Simulation summary

| formula | space group | system | functional | remark | result |
|---|---|---|---|---|---|
| Pd4AuIn | C2/m | at 9 GPa | PET-MAD-S 1.6 (machine-learned potential) | - | volume 15 A^3/atom |
| tetragonal W₅Fe | P4/mmm, tetragonal | - | TM | - | total magnetic moment per atom 0.4 Bohr magnetons per atom |
| hexagonal Ba₃As₂Sb | P6̄2m, hexagonal | - | r2SCAN | - | me* 0.29 mₑ |
| alpha-NSe | - | 1 GPa | HSE12s | - | calculated Eg (direct) 2.652 eV |
| tetragonal ZnAu₂Al | P4/mmm, tetragonal | - | AM05 | - | volume 16 A^3/atom |
| MgGa5 | R32 | - | HSE06 | - | volume 19 A^3/atom |
| triclinic N₄IBr₃Cl₄ | P1̄, triclinic | - | HSE06+D3(BJ) | - | enthalpy of formation -0.2 eV per atom |
| orthorhombic SrNi₂Zn₂ | Fmmm, orthorhombic | - | r2SCAN+rVV10 | - | D(E) averaged from about 0.4 eV below to about 0.4 eV above EF 0.490 states/eV per atom |
| Rb4Sr4AsPBi2 | I4mm | on the lattice of Cs4Sr4AsPBi2 | PBEsol | without LO-TO splitting | maximum zone-center phonon frequency (no LO-TO splitting) 183 cm^-1 |
| Ag2Tl2S3Se | C2 | - | TPSS | - | calculated energy gap 0.0 eV |
| L10 IrMn | P4/mmm, tetragonal | +5.4% shear deformation between [110] and [001] | mBEEF | - | D(E) averaged from about 0.4 eV below to about 0.4 eV above EF 1.065 states/eV per atom; maximum local spin moment 3.194 Bohr magnetons; strain-induced change in total energy 19.15 meV atom⁻¹; shear stress component 8.783 GPa |
| In2Al4P3As3 | P3m1 | +2% biaxial strain in the (0001) plane, other dimensions held | r2SCAN | without LO-TO splitting | maximum zone-center phonon frequency (no LO-TO splitting) 446 cm^-1 |
| orthorhombic Cs₄PdPtH₄ | Cmmm, orthorhombic | - | r2SCAN | - | volume 27 A^3/atom |
| RbYO2 | P63/mmc | - | r2SCAN | - | ρ 5.019 g cm⁻³; mean nearest-neighbor separation 2.463 Å; a-axis lattice constant 3.481 Å; length of lattice vector c 13.01 Å; mean distance d_avg of the 6 nearest atoms from the Rb site 2.913 Å |
| triclinic CaReBr₅Cl | P1, triclinic | with the lattice vectors of CaMnBr₅Cl | LDA | - | total magnetic moment per atom 0.4 Bohr magnetons per atom |
| Zr3PtCu2Al3 | P-62m | - | r2SCAN | - | D(E) averaged from about 0.2 eV below to about 0.2 eV above EF 0.452 states/eV per atom |